| Crystal | System | Method | Remark | Result |
|---|---|---|---|---|
| the reaction Ta(C2H5)Cl4* + H* → TaCl4* + C2H6* on Al-terminated Al3Ta(110) | - | harmonic transition-state theory on rev-vdW-DF2 | this method missed its lab check on barriers; the program warned about an electronic state | log10 of the reverse rate constant in s⁻¹ at 300 °C, per site at unit coverages -3.7 |
| Cl abstraction from adsorbed SiClOC(CH3)(CHC(CH3)(O)), giving SiOC(CH3)(CHC(CH3)(O))* + Cl*, on Ni/Si-terminated NiSi(111) | - | harmonic transition-state theory on optB88-vdW//rev-vdW-DF2 | the same calculation in rev-vdW-DF2 missed its lab check on barriers; the surface itself rearranges | log10 of the reverse rate constant in s⁻¹ at 300 °C, per site at unit coverages 1.9 |
| the reaction hfac* + NH3* → Hhfac* + NH2* on Rh(111) | Hhfac: hexafluoroacetylacetone (enol), hfac: hexafluoroacetylacetonate | harmonic transition-state theory on RPBE//rev-vdW-DF2 | - | log10 of the reverse rate constant in s⁻¹ at 300 °C, per site at unit coverages 8.8 |
| CO2* dissociation to CO* + O* on Ni-terminated δ-Ni2Si(100) (cell axes ordered b < a < c) | - | harmonic transition-state theory on RPBE//rev-vdW-DF2 | - | log10 of the reverse rate constant in s⁻¹ at 300 °C, per site at unit coverages -1.3; log10 of the fraction of gas-phase collisions with the surface that lead to reaction at 300 °C -9.9 |
| reaction Co(iPr-dad)2* → Co(CH3CH(CH3)NCHCNCH(CH3)CH3)(iPr-dad)* + H* on Si-terminated CoSi2(111) | iPr-dad: 1,4-diisopropyl-1,4-diazabutadiene | harmonic transition-state theory on optB88-vdW//rev-vdW-DF2 | the same calculation in rev-vdW-DF2 missed its lab check on barriers; close to its periodic image, so may depend on the cell's size | log10 of the reverse rate constant in s⁻¹ at 300 °C, per site at unit coverages -13.7 |
| the reaction Zn(C2H5)2F* → Zn(C2H5)F* + C2H5* on Ir(111) | - | harmonic transition-state theory on RPBE//rev-vdW-DF2 | no saddle, as the path falls straight to the products; a reactant or product has no intact minimum | log10 of the reverse rate constant in s⁻¹ at 300 °C, per site at unit coverages -0.2 |
| Ti(NH)I4(ads) → TiI4(ads) + NH(ads) on mixed-terminated (N/Ti) TiN(100) | - | harmonic transition-state theory on RPBE//rev-vdW-DF2 | an adsorbed state has a lower form, perhaps behind a barrier; the saddle has no imaginary mode on a rigid slab; a lower minimum than the products' lies just after the saddle | log10 of the reverse rate constant in s⁻¹ at 300 °C, per site at unit coverages 4.5 |
| conversion of adsorbed Ti(N(CH3)2)2Cl2 and AlH3 species into adsorbed Ti(N(CH3)2)2Cl and AlH3Cl species on γ-TiAl(110) with Al termination | - | harmonic transition-state theory on rev-vdW-DF2 | this method missed its lab check on barriers; a bond is so stretched that an adsorbate may be little more than its pieces; further bonds break past the saddle | log10 of the reverse rate constant in s⁻¹ at 300 °C, per site at unit coverages -0.1 |